Computed values

| crystal | symmetry | case | method | surface energy [J/m^2] |
|---|---|---|---|---|
| indium antimonide-IV | #63 | (100) surface plane | r2SCAN+rVV10 | 0.5 |
| LaZnO2F | Pnma | (140) surface | DFT-r2SCAN | 0.9 |
| AlCr2Te4 | Fd-3m | (111) surface | DFT-r2SCAN | 0.4 |
| Y2Sc2Zr2BeB11 | #6 | (203) surface plane | DFT-r2SCAN | 2.2 |